Calculated properties

Calculations on silicon on the arsenic site (Si_As) (6-fold site) in a sheet of As₂Se₃ (6.25% Si doping) with HSE06 yield an E_vac − E_VBM of 4.41 eV. Calculations on the (100) face of tetragonal AsNbO₅ (P4/n) (9.9 Å thin film) with PBEsol yield an E_vac − E_VBM of 7.69 eV. Calculations on O substituting for S in a sheet of BiSF (25% O) with LAK (remark: doubtful) yield an E_vac − E_VBM of 7.27 eV. With HSE06, we obtain for the (100) surface of Ga3AlP3As (Pmm2) (9.7 Å film) an E_vac − E_VBM of 5.76 eV.